DFT results

formula	symmetry	system	theory	remark	result
Pt2Se3S	P-3m1	-	r2SCAN+rVV10	doubtful: it includes the strain energy of another functional's geometry	mixing enthalpy with respect to P-3m1 PtSe2 and P-3m1 PtS2 4.231 meV atom⁻¹
Au4InSb3	Cm	-	GGA-PBEsol	-	mass per unit volume 12.17 g cm⁻³; mean nearest-neighbour distance 2.790 Å; lattice parameter a 8.305 Å; lattice constant b 7.752 Å; length of lattice vector c 5.989 Å; angle between the a and c axes of the conventional cell 116.2 °
tetragonal strontium nickel hydride Sr2NiH5	I4mm, No. 107	-	GGA-PBEsol	-	mean density of states in a window of roughly ±0.4 eV centred on EF 0.241 states/eV per atom
HfZrTaSe6	-	sheet	HSE	-	workfunction 4.99 eV
orthorhombic hafnium zirconium molybdenum silicide HfZr3Mo2Si4	Amm2, No. 38	-	GGA-PBEsol	-	isotropic aggregate VP 6.639 km/s; transverse acoustic velocity vT in polycrystalline form 3.924 km/s; elastic-constant Debye temperature TD 507.0 K
tetragonal NbCo2Al3 intermetallic	P4/mmm, No. 123	point defect Va_Al^{0} (4-fold site), 24-site supercell	BLYP	-	mean density of states in a window of roughly ±0.4 eV centred on EF 0.502 states/eV per atom
hexagonal MgLaZn intermetallic	P-62m, No. 189	-	GGA-PBEsol	-	mean density of states in a window of roughly ±0.2 eV centred on EF 0.932 states/eV per atom; Voigt–Reuss–Hill shear modulus 22.86 GPa; aggregate Young's modulus Y (VRH) 59.12 GPa; elastic stiffness constant C11 67.13 GPa; elastic stiffness constant C12 35.00 GPa; elastic stiffness constant C13 36.05 GPa
tetragonal Ca3Ag2 intermetallic	P4/mbm, No. 127	(1 0 0) slab, 12.0 Å thin film	HSE12s+SOC	doubtful: it includes the strain energy of another functional's geometry	specific surface energy 0.63 J m⁻²
Ca2Ag	I4/mcm	(100) surface, 14.8 Å film	r²SCAN	-	specific surface energy 0.69 J m⁻²
orthorhombic CuAsSe2	Pnma, No. 62	2D sheet, 1L	DFT-LDA	doubtful: it includes the strain energy of another functional's geometry	E_form 0.11 eV per atom
VRh3	P63/mmc	neutral Rh vacancy, 24-atom cell	MVS	-	mean density of states in a window of roughly ±0.4 eV centred on EF 0.884 states/eV per atom
trigonal barium tantalum oxide Ba5Ta4O15	P-3m1, No. 164	point defect Ru_Ta (3-fold site), substitution level 1/4	r²SCAN	doubtful	maximum atom-resolved spin moment 1.527 μ_B
A15 V3Pd	Pm-3n	Si substituting for V, 1 in 24	r2SCAN+SOC	doubtful: it includes the strain energy of another functional's geometry	substitution energy -0.88 eV
Ba2Ca3Ag2	C2/m	(110) surface, 4.2 Å film	r²SCAN	-	theoretical Eg 0.00 eV
2H-silicon carbide	-	point defect S_C, substitution level 1/18	optB88-vdW	-	reflectance R at λ = 589 nm 11.28 %; real refractive index (589 nm) 2.000; extinction coefficient κ (λ = 589 nm) 0.129; extinction coefficient κ (λ = 193 nm) 2.318
tetragonal ordered CuIn1.5Ga0.5	P-4m2, No. 115	point defect Sn_In (site 2 of 3), substitution level 1/12	r²SCAN	-	substitution energy 0.13 eV
tetragonal lanthanum rhodium selenide La3RhSe2 (1 0 0)	I4/mmm, No. 139	8.5 Å thin film	GGA-PBEsol	-	theoretical Eg 0.00 eV
NaLiMg4In2Se8	Pm	-	PET-OMAD-S (machine-learned potential)	-	elastic-constant Debye temperature TD 192.4 K
orthorhombic FeAg6Cu2 intermetallic	Fmmm, No. 69	-	GGA-PBEsol	-	theoretical Eg 0.00 eV
cubic PdAgZnIn intermetallic	F-43m, No. 216	(1 1 0) slab, 9.0 Å thin film	GAM	-	specific surface energy 0.81 J m⁻²
tetragonal Zr4TiIn3 intermetallic	I4/mmm, No. 139	(1 0 0) slab, 10.8 Å thin film	vdW-DF3-opt2	-	workfunction 4.05 eV
monoclinic ruthenium silicide Ru2Si (1 0 0)	C2/m, No. 12	9.7 Å thin film	r²SCAN	-	specific surface energy 2.84 J m⁻²
tetragonal titanium zinc germanide Ti4ZnGe7	I-4m2, No. 119	point defect Si_Ge (site 3 of 5), doped with 7.14% silicon	HSE	-	mean density of states in a window of roughly ±0.4 eV centred on EF 0.311 states/eV per atom
cubic strontium titanium tantalum oxide Sr2TiTaO6	Fm-3m, No. 225	point defect Sr_Ti^{0}, 40 atoms per supercell, pure elements as reference	SevenNet-l3i5 (machine-learned potential)	-	defect formation enthalpy ΔHf 4.63 eV
tetragonal CdSiN2 (1 1 0)	I-42d, No. 122	16.9 Å thin film	HSE	-	theoretical Eg 2.71 eV
monoclinic zirconium niobium carbide Zr5NbC5	C2/m, No. 12	-	r²SCAN	-	mean density of states in a window of roughly ±0.4 eV centred on EF 0.315 states/eV per atom
tetragonal ScPt6Al intermetallic	P4/mmm, No. 123	point defect Al_Sc^{0}, 32-site supercell	r²SCAN	-	mean radial shift ⟨Δr⟩ of the defect's first neighbours (negative if inward) -0.029 Å; largest displacement magnitude among host-lattice atoms 0.046 Å
Li3SbNi2O6	C2/m	(010) surface, 4.5 Å film	r2SCAN+SOC	-	net spin moment 0.33 μ_B/atom
tetragonal Ti3Mo2Al intermetallic	P4/mmm, No. 123	point defect Al_Mo^{0}, 24-site supercell	GGA-PBEsol	-	mean density of states in a window of roughly ±0.4 eV centred on EF 0.919 states/eV per atom
fluorite-type PtSn2	Fm-3m	Sb substituting for Pt, 1 in 8	HSE	doubtful: it includes the strain energy of another functional's geometry	substitution energy 3.41 eV
hexagonal lanthanum hafnium antimonide La3HfSb5	P63/mcm, No. 193	point defect Y_La, substitution level 1/12	GGA-PBEsol	-	substitution energy 0.49 eV
SrMg2Ir2	I4/mmm	(100) surface, 8.7 Å film	N12	-	theoretical Eg 0.00 eV